Task: estimate the hybrid DFT (HSE06) result for a freestanding sheet of Mo2S3Te (space group Pmc2_1, orthorhombic) (1 layer) (remark: doubtful).
Answer: conduction band minimum below the vacuum level 4.6 eV

Q: What does Hartree-Fock give for a Ni atom occupying a Cu lattice site in Ba2Cu2Cd2S5 (space group C2/m, monoclinic) (1 in 6)?
A: The total magnetization of the cell is 1 μ_B and the largest atomic spin magnetic moment is 0.979 μ_B.

Task: estimate the SevenNet-l3i5 (machine-learned potential) result for a N atom occupying an O lattice site in anti-CdI2-type Ti2O (space group P-3m1, trigonal) (1 in 9).
Answer: substitution energy 2.1 eV

Q: What does DFT (r2SCAN) give for Sr6SeTe5 (space group C2/m)?
A: The average volume per atom is 37 Å3/atom.

Q: What does DFT (PBEsol) give for a Te atom occupying an Al lattice site in AgAlS2 (space group P3m1, trigonal) (11.1% Te)?
A: The unit-cell parameter a is 3.558 Å, the c lattice constant is 6.723 Å, the average nearest-neighbor distance at the 6-coordinate dopant site is 2.679 Å and the lattice volume change on a per-atom basis is 3.093 %.

Q: What does DFT (PBEsol) give for the (100) surface of HfRu2Si2 (space group I4/mmm) (4.0 Å film)?
A: The surface energy is 2.5 J m⁻².

Q: What does DFT (r2SCAN) give for a C atom occupying a N lattice site (next to 3 Nb, 1 Ta and 2 Zr) in Zr4TaNb3N8 (space group Amm2, orthorhombic) (1 in 16)?
A: The unit-cell parameter a is 5.516 Å, the b-axis length is 6.161 Å, the c lattice constant is 10.70 Å, the average nearest-neighbor distance at the 6-coordinate dopant site is 2.239 Å and the lattice volume change on a per-atom basis is 0.380 %.

Task: estimate the mBEEF result for the (110) surface of NiAlS2 (space group I-42d) (7.3 Å film).
Answer: magnetic moment 0.2 μB/atom